Computed values

When a Si dangling bond (backed by two Si and one O) with added O near the interface of HfO2/SiO2 on Si(001) (0.6 Å into the Si from interface 1, the upper (001) face of Si against SiO2) is calculated with HISS (remark: one site in one model; a lower structure may be missing; the passivant also bonds to other atoms; the defect moves or rebonds away from this site; the same calculation in HSE06 missed its lab check), the transition level above valence band of Si (+1/-1) is 1.11 eV. When N on Si's site near the interface of SiO2 on Si(001) (model 3) (7.3 Å into the Si from interface 1) is calculated with TASK (remark: one site in one model; one charge is only metastable; the same calculation in HSE06 missed its lab check), the transition level above valence band of Si (+1/0) is -0.02 eV. When near-interfacial oxygen vacancy in the Al2O3/Si(001) system (1.0 Å into the amorphous Al2O3 from interface 2, the lower (001) face of Si against Al2O3, at a site bonded to 2 Al + 1 Si) is calculated with TASK (remark: one site in one model; one charge is only metastable; a lower structure may be missing; the same calculation in HSE06 missed its lab check), the transition level above valence band of Si (+2/+1) is -0.29 eV. We ran DFT (r2SCAN) on an O-vacancy center plus extra H in the near-interface region of the Si4O5N2/Si(001) structure (1.5 Å into the amorphous Si4O5N2 from interface 1) (remark: one site in one model; the passivant doesn't stay bonded at the defect; the same calculation in HSE06 missed its lab check) and found that its transition level above valence band of Si (+1/-1) is 0.46 eV.